Simulation summary

DFT-HSE06 run on c-BN, antisite B on the N sublattice, charge +3, spin 1/2, about C1 symmetry, nucleus: B with 4 N at 1.53 to 1.61 Å, 2.32 Å from the atom with the most spin (remark: this charge is never the stable one) finished: ¹¹B nuclear quadrupole coupling eQV_zz/h = 1.18 MHz, quadrupole asymmetry parameter = 0.58, site spin magnetisation (Voronoi-cell integration) = 0.011 electrons, s-projected spin magnetization within the atom's PAW sphere = 0.003 electrons, spin-up minus spin-down p occupation in the atom's PAW sphere = 0.006 electrons